When a Si dangling bond (backed by three Si, a centre of the Pb family) near the interface of SiO2 on Si(001) under 1.5% biaxial compression (z = 0.9 Å into Si, with z = 0 at interface 1) is calculated with TASK (remark: one site in one model; shallow levels aren't counted), the stable charge state at the Si VBM is 0.00 e and the thermodynamically stable charge state for EF at the Si CBM is -1 e.